DFT results

Crystal & Functional & d$_{min}$(C–Ir), adsorbate C to surface Ir [angstrom] & d$_{min}$(O–Ir), adsorbate O to surface Ir [angstrom] & Maximum C-C bond length within the adsorbate [angstrom] & r(C–H) within the adsorbate [angstrom] & r(C–O) within the adsorbate [angstrom] \\
\hline
adsorbed OCHC(C)CHO on Ir(100) & rev-vdW-DF2 & 2.09 & 2.12 & 1.47 & 1.10 & 1.28 \\